Computed values

monoclinic HfZrNiS4 (space group Cm, #8) was studied in DFT-PBEsol, where its formation energy equals -1.44 eV/atom.